compound, system, theory, remark, result
cyclo[C(CH2CH3)(O)CHCCHCH]* → CH3CH2C(O)CHCCHCH* on Ir(211), -, rev-vdW-DF2, this method missed its lab check, activation barrier from the adsorbed reactant 0.83 eV
the reaction Ru(C6H6)* → Ru* + C6H6* on Ru(10-11), -, r2SCAN+rVV10//rev-vdW-DF2, the same calculation in rev-vdW-DF2 missed its lab check; an earlier saddle may be higher, activation barrier from the adsorbed reactant 0.24 eV
the reaction Mo(cyclo[C(CHCH3)CHCHCHCHCH])(PhEt)* → Mo(PhEt)* + cyclo[C(CHCH3)CHCHCHCHCH]* on Mo(110), PhEt: ethylbenzene, rev-vdW-DF2, "this method missed its lab check; the barrier may be far too high, as the path may not begin at the reactant's lowest pose", activation barrier from the adsorbed reactant 0.75 eV
RhCl(PF3)* → RhCl* + PF3* on Rh(111) precovered with 4.0 I atoms/nm², lateral cell area: 1.01 nm², r2SCAN+rVV10//rev-vdW-DF2, "the same calculation in rev-vdW-DF2 missed its lab check on clean surfaces' barriers; the barrier may be too high, as the path starts above the reactants' lowest state; the slab's lower magnetic state isn't used", "activation barrier from the adsorbed reactant 0.99 eV; reverse activation barrier from the separately adsorbed products 1.32 eV; energy of the transition state less that on the clean surface, both relative to the gas 1.06 eV"
Ti(NH3)Cl2(ads) → Ti(NH2)Cl2(ads) + H(ads) on TiN(100) with mixed N/Ti termination, -, RPBE//rev-vdW-DF2, -, activation barrier from the adsorbed reactant 0.92 eV